clean InP(111)A-2×2, reaction H2S(g) → SH* + H* (dissociative adsorption; SH goes to the In atom and H to the P atom) at two bonded surface atoms (bare In and bare P), 1.80 nm² cell by transition-state theory on ωB97M-V//r2SCAN+rVV10 (remark: r2SCAN+rVV10 missed its lab check on barriers) => base-10 logarithm of the per-site rate (s⁻¹, per free site) of barrier crossing from the gas at 1 Torr and 400 °C 0.2, base-10 logarithm of the per-site rate (s⁻¹, per free site) of barrier crossing from the gas at 1 Torr and 550 °C 0.7, base-10 logarithm of the per-site rate (s⁻¹, per free site) of barrier crossing from the gas at 1 Torr and 700 °C 1.1, log10 of the surface reaction rate constant in s⁻¹, starting from the adsorbed state, at 400 °C 6.9, log10 of the surface reaction rate constant in s⁻¹, starting from the adsorbed state, at 550 °C 7.8, log10 of the surface reaction rate constant in s⁻¹, starting from the adsorbed state, at 700 °C 8.4
hydroxylated m-HfO2(-111) with 2.3 terminal and 2.3 bridging OH per nm², reaction O-H* + SnBr4 → O-SnBr3* + HBr (first ligand exchange), lateral cell size 1.31 nm² by transition-state theory on RPBE//r2SCAN+rVV10 (remark: r2SCAN+rVV10 missed its lab check on barriers; a lower path may exist; this method's largest rise lies between other states) => log10 reaction rate (s⁻¹ per free site, from the gas, 1 Torr, 300 °C) -12.5, log10 reaction rate (s⁻¹ per free site, from the gas, 1 Torr, 400 °C) -10.7
OH-terminated α-cristobalite SiO2(101) with 4.9 OH nm⁻² as single silanols, reaction O-SiH2I* + H2O2 → O-SiHI(OH)* + H2O (oxidant's insertion; following O-H* + SiH2I2 → O-SiH2I* + HI; the grafted Si is bonded to one O of the surface), lateral cell size 1.63 nm² by transition-state theory on HSE06-D3(BJ)//r2SCAN+rVV10 (remark: not checked against measurements; a lower path may exist; other bonds change too) => log10 reaction rate (s⁻¹ per free site, from the gas, 1 Torr, 100 °C) -3.7, log10 reaction rate (s⁻¹ per free site, from the gas, 1 Torr, 200 °C) -2.8, log10 reaction rate (s⁻¹ per free site, from the gas, 1 Torr, 300 °C) -2.1, log10 reaction rate (s⁻¹ per free site, from the gas, 1 Torr, 400 °C) -1.6, base-10 logarithm of the forward reaction rate constant (s⁻¹) from the adsorbed complex at 100 °C -0.8, base-10 logarithm of the forward reaction rate constant (s⁻¹) from the adsorbed complex at 200 °C 1.9
LiF (100) surface, ligand transfer F* + BBr3 → Br* + BFBr2, which hands Br to a top Li atom (originally bonded to 5 F), A = 1.18 nm² per surface cell by transition-state theory on ωB97M-V//r2SCAN+rVV10 (remark: r2SCAN+rVV10 missed its lab check on barriers; a lower path may exist; the saddle may be that of another motion) => log10 of the rate per empty site in s⁻¹ for gas-phase reactant at 1 Torr crossing the barrier at 250 °C 4.0, log10 of the rate per empty site in s⁻¹ for gas-phase reactant at 1 Torr crossing the barrier at 350 °C 3.6, log10 of the surface reaction rate constant in s⁻¹ at 150 °C, from the adsorbed state 6.3, log10 of the surface reaction rate constant in s⁻¹ at 250 °C, from the adsorbed state 7.5, log10 of the surface reaction rate constant in s⁻¹ at 350 °C, from the adsorbed state 8.3
H-covered (000-1) surface of InN, reaction GaCl(g) + H* → GaHCl* (insertion in a surface bond) at a surface N atom, H on 3 of every 4 surface atoms, 1.30 nm² slab cell by transition-state theory on RPBE//r2SCAN+rVV10 (remark: not checked against measurements) => base-10 logarithm of the per-site rate (s⁻¹, per free site) of barrier crossing from the gas at 1 Torr and 550 °C -3.1, base-10 logarithm of the per-site rate (s⁻¹, per free site) of barrier crossing from the gas at 1 Torr and 700 °C -2.2, log10 of the surface reaction rate constant in s⁻¹, starting from the adsorbed state, at 400 °C 0.4, log10 of the surface reaction rate constant in s⁻¹, starting from the adsorbed state, at 550 °C 2.7, log10 of the surface reaction rate constant in s⁻¹, starting from the adsorbed state, at 700 °C 4.3
H-terminated Si(100)-(2×1) (one H per dimer atom), etch step (*Si)2(*SiH)Si• + CH2F2(g) → (*Si)2(*SiH)SiF + CH2F(g) (the dangling bond taking F from CH2F2), 1.18 nm² slab model by transition-state theory on HSE06-D3(BJ)//r2SCAN+rVV10 with a CCSD(T) cluster correction (remark: this method missed its lab check on barriers; semilocal DFT tends to lower or remove radicals' barriers) => log10 reaction rate (s⁻¹ per free site, from gas, 1 Torr, 25 °C) -18.6, log10 reaction rate (s⁻¹ per free site, from gas, 1 Torr, 250 °C) -9.4, log10 reaction rate (s⁻¹ per free site, from gas, 1 Torr, 600 °C) -4.2, log10 k (k in s⁻¹, reaction from the adsorbed state, 25 °C) -10.7, log10 k (k in s⁻¹, reaction from the adsorbed state, 250 °C) -0.7
Ge(100)-(2×1), with one F on each dimer atom, etch step F2(g) → F (on a further Ge and a further Ge) + F (on the site's neighbour Ge), with the surface's Ge-Ge parted (the first reaction of F2 near the Ge-Ge back bond of (*Ge)2(*GeF)GeF), 1.28 nm² cell by transition-state theory on r2SCAN+rVV10 (remark: this method missed its lab check on barriers; another bond may react more easily) => log10 reaction rate (s⁻¹ per free site, from gas, 1 Torr, 600 °C) 4.5
bare GaN(10-10), reaction H2 → H* + H* (dissociative adsorption), 0.99 nm² cell by transition-state theory on ωB97M-V//r2SCAN+rVV10 (remark: r2SCAN+rVV10 missed its lab check on barriers) => base-10 logarithm of the per-site rate (s⁻¹, per free site) of barrier crossing from the gas at 1 Torr and 100 °C 2.1, base-10 logarithm of the per-site rate (s⁻¹, per free site) of barrier crossing from the gas at 1 Torr and 200 °C 2.4, base-10 logarithm of the per-site rate (s⁻¹, per free site) of barrier crossing from the gas at 1 Torr and 300 °C 2.5, base-10 logarithm of the per-site rate (s⁻¹, per free site) of barrier crossing from the gas at 1 Torr and 400 °C 2.7
non-crystalline Si3N4 with surface concentrations [NH2] = 4.3 nm⁻² and [NH] = 4.3 nm⁻², etch step (*N)Si(OH)3 + H2O(g) → *NH + Si(OH)4(g) (H2O breaking the last Si-N back bond, with a neighbouring group of the surface as the proton's relay; once the site has reacted with 2 H2O), surface Si with pre-reaction bonds to O of 1.62, 1.64 and 1.64 Å and to N of 1.75 Å, of which the 1.75 Å one breaks, lateral cell area 1.16 nm² by transition-state theory on HSE06-D3(BJ)//r2SCAN+rVV10 (remark: r2SCAN+rVV10 missed its lab check on barriers; its edge-sharing tetrahedra may be unusually reactive; one patch of a glass that a learned potential made; one site of one small amorphous model; the surface is metastable, as it has a lower form) => log10 reaction rate (s⁻¹ per free site, from gas, 1 Torr, 25 °C) -10.9, log10 reaction rate (s⁻¹ per free site, from gas, 1 Torr, 250 °C) -4.8, log10 reaction rate (s⁻¹ per free site, from gas, 1 Torr, 600 °C) -1.5, log10 k (k in s⁻¹, reaction from the adsorbed state, 25 °C) -9.2, log10 k (k in s⁻¹, reaction from the adsorbed state, 250 °C) 0.5, log10 k (k in s⁻¹, reaction from the adsorbed state, 600 °C) 5.7
bare MgO(100), ligand transfer O* + CH3COCl → O-CO(CH3)* + Cl*, which hands Cl to a top Mg atom (originally bonded to 5 O), 1.41 nm² cell by transition-state theory on RPBE//r2SCAN+rVV10 (remark: not checked against measurements) => log10 of the rate per empty site in s⁻¹ for gas-phase reactant at 1 Torr crossing the barrier at 150 °C -7.2, log10 of the rate per empty site in s⁻¹ for gas-phase reactant at 1 Torr crossing the barrier at 250 °C -5.7, log10 of the rate per empty site in s⁻¹ for gas-phase reactant at 1 Torr crossing the barrier at 350 °C -4.7
Ge(001)-(2×1):H surface, apart from the reacting sites, reaction SiH2Cl2(g) → SiH2Cl* + Cl* (dissociative adsorption; SiH2Cl goes to the Ge atom and Cl to the Sn atom) at neighbouring atoms of two dimers in one row (bare Ge and bare Sn), lateral cell area of 2.56 nm² by transition-state theory on r2SCAN+rVV10 (remark: this method missed its lab check on barriers) => base-10 logarithm of the per-site rate (s⁻¹, per free site) of barrier crossing from the gas at 1 Torr and 300 °C 0.7, base-10 logarithm of the per-site rate (s⁻¹, per free site) of barrier crossing from the gas at 1 Torr and 400 °C 0.8, base-10 logarithm of the per-site rate (s⁻¹, per free site) of barrier crossing from the gas at 1 Torr and 500 °C 0.9, log10 of the surface reaction rate constant in s⁻¹, starting from the adsorbed state, at 300 °C 7.7, log10 of the surface reaction rate constant in s⁻¹, starting from the adsorbed state, at 400 °C 8.4, log10 of the surface reaction rate constant in s⁻¹, starting from the adsorbed state, at 500 °C 8.8
OH-functionalized amorphous Ta2O5 (4.7 groups/nm²), reaction O-TiCl3* + H2O → O-TiCl2(OH)* + HCl (co-reactant's ligand exchange; following O-H* + TiCl4 → O-TiCl3* + HCl; the grafted Ti is bonded to two O and one OH of the surface), lateral cell size 1.27 nm² by transition-state theory on RPBE//r2SCAN+rVV10 (remark: r2SCAN+rVV10 missed its lab check on barriers; a higher saddle may lie on the way; one patch of a glass that a learned potential made; the barrier may be largely the molecule's release from another site) => log10 reaction rate (s⁻¹ per free site, from the gas, 1 Torr, 100 °C) -3.3, log10 reaction rate (s⁻¹ per free site, from the gas, 1 Torr, 200 °C) -2.2, log10 reaction rate (s⁻¹ per free site, from the gas, 1 Torr, 300 °C) -1.4, log10 reaction rate (s⁻¹ per free site, from the gas, 1 Torr, 400 °C) -0.8, base-10 logarithm of the forward reaction rate constant (s⁻¹) from the adsorbed complex at 100 °C 3.1, base-10 logarithm of the forward reaction rate constant (s⁻¹) from the adsorbed complex at 200 °C 5.1
bare 4H-SiC(11-20) surface, etch step CH2F2(g) → CH2 (on 1 Si) + 2 F (each on 1 Si) (CH2F2 breaking its C-F bond), A = 1.07 nm² per surface cell by transition-state theory on RPBE//r2SCAN+rVV10 (remark: not checked against measurements; a lower path may exist; a spin crossing wasn't calculated; its electronic state is in doubt) => log10 of the rate per empty site in s⁻¹ for gas-phase reactant at 1 Torr crossing the barrier at 25 °C -5.2, log10 of the rate per empty site in s⁻¹ for gas-phase reactant at 1 Torr crossing the barrier at 250 °C -2.0, log10 of the rate per empty site in s⁻¹ for gas-phase reactant at 1 Torr crossing the barrier at 600 °C 0.0
clean anatase TiO2(101) surface, etch step F2(g) → F (on 1 O) + F (on 1 Ti) (F2 breaking its F-F bond), 1.16 nm² slab model by transition-state theory on HSE06-D3(BJ)//r2SCAN+rVV10 (remark: not checked against measurements) => log10 reaction rate (s⁻¹ per free site, from gas, 1 Torr, 25 °C) 2.2, log10 reaction rate (s⁻¹ per free site, from gas, 1 Torr, 250 °C) 2.5, log10 reaction rate (s⁻¹ per free site, from gas, 1 Torr, 600 °C) 2.8, log10 k (k in s⁻¹, reaction from the adsorbed state, 25 °C) 10.4
W(110) with an ordered (2×1) O adlayer in triply coordinated sites at θ = 1/2, reaction NH3 → NH2* + H* (dissociative adsorption), lateral cell area of 1.13 nm² by transition-state theory on r2SCAN+rVV10 (remark: this method missed its lab check on barriers) => base-10 logarithm of the per-site rate (s⁻¹, per free site) of barrier crossing from the gas at 1 Torr and 300 °C 3.3, base-10 logarithm of the per-site rate (s⁻¹, per free site) of barrier crossing from the gas at 1 Torr and 400 °C 3.1, log10 of the surface reaction rate constant in s⁻¹, starting from the adsorbed state, at 100 °C 0.1, log10 of the surface reaction rate constant in s⁻¹, starting from the adsorbed state, at 200 °C 2.7, log10 of the surface reaction rate constant in s⁻¹, starting from the adsorbed state, at 300 °C 4.4, log10 of the surface reaction rate constant in s⁻¹, starting from the adsorbed state, at 400 °C 5.6
bare Ni(100), etch step CF4(g) → CF3 (on 3 Ni) + F (on 2 Ni) (CF4 breaking its C-F bond), 0.96 nm² cell by transition-state theory on rev-vdW-DF2//r2SCAN+rVV10 (remark: not checked against measurements) => log10 of the rate per empty site in s⁻¹ for gas-phase reactant at 1 Torr crossing the barrier at 25 °C -19.1, log10 of the rate per empty site in s⁻¹ for gas-phase reactant at 1 Torr crossing the barrier at 250 °C -9.2, log10 of the rate per empty site in s⁻¹ for gas-phase reactant at 1 Torr crossing the barrier at 600 °C -3.7, log10 of the surface reaction rate constant in s⁻¹ at 25 °C, from the adsorbed state -10.9